When In$_3$GaP$_3$Bi (#25) is calculated with r2SCAN (remark: metallic, and in good metals electrons carry most of the heat; the lattice part leaves out scattering by electrons, so may be too high), the lowest optical phonon at the zone centre (negative if imaginary) is 29.62 cm⁻¹, the mean lattice thermal conductivity at 300 K is 7.012 W/(m K) and the mean lattice thermal conductivity at 300 K with a single isotope of each element is 7.044 W/(m K).
When Na2BiInS4 (P2/m) (on the lattice of Na2BiInSe4) is calculated with SevenNet-0 (machine-learned potential), the lowest optical phonon at the zone centre (negative if imaginary) is 31.54 cm⁻¹.
We ran PET-OMat-S (machine-learned potential) on MnGa2Se4 (I-4) and found that its lowest optical phonon at the zone centre (negative if imaginary) is 69.84 cm⁻¹.
We ran r2SCAN on Pb3SnO6 (R-3) (at 3 GPa) and found that its lowest optical phonon at the zone centre (negative if imaginary) is 55.70 cm⁻¹.
We ran HSE06 on intermetallic Hf$_2$V$_3$Co (#166) (ε_[11$\bar{2}$0] = -2%, uniaxial) and found that its lowest optical phonon at the zone centre (negative if imaginary) is 34.97 cm⁻¹.
When intermetallic La$_2$CuAl$_3$ (#156) is calculated with MACE-MPA-0 (machine-learned potential), the lowest optical phonon at the zone centre (negative if imaginary) is 37.75 cm⁻¹.
We ran r2SCAN on Zn3S2Te (R3m) and found that its lowest optical phonon at the zone centre (negative if imaginary) is 46.73 cm⁻¹, its mean lattice thermal conductivity at 300 K is 10.95 W/(m K), its lattice thermal conductivity across the c axis at 300 K is 11.92 W/(m K), its lattice thermal conductivity along the c axis at 300 K is 9.015 W/(m K) and its mean lattice thermal conductivity at 300 K with a single isotope of each element is 11.44 W/(m K).
We ran PBEsol on SnHfO$_3$ (tin hafnium oxide) (#160) (biaxial ε$_∥$ = -4.5%, (0001) plane) and found that its lowest optical phonon at the zone centre (negative if imaginary) is 133.0 cm⁻¹, its mean electronic relative permittivity is 6.016, its long-wavelength refractive index (mean over directions) is 2.453 and its birefringence (extraordinary less ordinary index) is -0.039.
When Mg2Cd3Se5 (R-3m) (+1.8% shear strain between [1-100] and [11-20]) is calculated with r2SCAN, the lowest optical phonon at the zone centre (negative if imaginary) is 39.77 cm⁻¹.
When Sr$_2$ThCu$_2$S$_5$ (strontium thorium copper sulfide) (#12) is calculated with r2SCAN, the lowest optical phonon at the zone centre (negative if imaginary) is 54.80 cm⁻¹.
When CuNb$_2$C MAX phase is calculated with PBEsol, the lowest optical phonon at the zone centre (negative if imaginary) is 50.56 cm⁻¹.
We ran PBEsol on Mg$_2$In$_2$O$_5$ (magnesium indium oxide) (#160) and found that its lowest optical phonon at the zone centre (negative if imaginary) is 62.87 cm⁻¹, its mean electronic relative permittivity is 4.103 and its long-wavelength refractive index (mean over directions) is 2.026.
We ran PET-OMAD-S (machine-learned potential) on HfTa$_3$P$_4$ (hafnium tantalum phosphide) (#221) and found that its lowest optical phonon at the zone centre (negative if imaginary) is -151.6 cm⁻¹.
When C$_2$GeSi$_7$ (#160) is calculated with PBEsol, the lowest optical phonon at the zone centre (negative if imaginary) is 72.87 cm⁻¹.
When Al$_3$InP$_2$Sb$_2$ (#8) (biaxial ε$_∥$ = +2%, (001) plane) is calculated with r2SCAN, the lowest optical phonon at the zone centre (negative if imaginary) is 59.00 cm⁻¹.
When L12 Pt3Ag (Pm-3m) is calculated with r2SCAN, the lowest optical phonon at the zone centre (negative if imaginary) is 120.9 cm⁻¹.